DFT results

At the r2SCAN meta-GGA level, rhombohedral Y2AuZn16 (No. 160) shows a formation enthalpy of -0.3 eV atom⁻¹.
At the r2SCAN meta-GGA level, tetragonal Nb7Ga24Pb (No. 123) shows a formation enthalpy of -0.2 eV atom⁻¹.